Calculated properties

Crystal	Case	Theory	Remark	Result
fluorinated bixbyite Y$_{2}$O$_{3}$(111) with 3.1 F/nm²	ligand transfer F* + Si(CH3)4 → CH3* + SiF(CH3)3, which hands CH3 to a top Y atom (originally bonded to 3 O and 3 F), in-plane supercell area: 1.94 nm2	HSE06-D3(BJ)//r2SCAN+rVV10	r2SCAN+rVV10 missed its lab check on barriers	E$_{a}$ from the adsorbed state 2.84 eV; transition-state energy relative to the separated reactants 2.24 eV; reverse barrier height referenced to the adsorbed products 2.10 eV; overall barrier height with desorption, max(E$_{j}$ − E$_{i}$) for state j after state i 2.84 eV
SiH$_{3}$ on Si-terminated CoSi$_{2}$(111) with a preadsorbed CO density of 3.6 × 10¹⁴ cm⁻²	periodic surface cell of 1.12 square nanometres	rev-vdW-DF2	-	net Bader charge of the adsorbate 0.08 e; work-function difference between the surface with and without the adsorbate -0.02 eV; maximum harmonic vibrational wavenumber of the adsorbate 2096 cm^-1